DFT results

Sc8TiC6 in P1, closely spaced impurity pair / DFT (PBEsol) / shortest Ti···Ti pair distance d_min: 2.956 angstrom